With DFT-PBEsol, we obtain for ordered OsSi<sub>0.75</sub>Ge<sub>0.25</sub> in R3, #146 a bulk modulus of 226 GPa.